hexagonal Mg (10-10) contact to anti-K2NiF4-type Ca4P2O (001) | r²SCAN+rVV10 with HSE06 band edges (remark: this method failed a lab check: a barrier's change between two metals on one substrate) | electron barrier height 0.417 eV | hole barrier height 1.62 eV
cubic Laves phase LuIr2 (110) contact to cubic Na2S (110), fit 2 | r²SCAN+rVV10 with HSE06 band edges (remark: this method failed a lab check: a barrier's change between two metals on one substrate) | electron barrier height 0.779 eV | hole barrier height 2.81 eV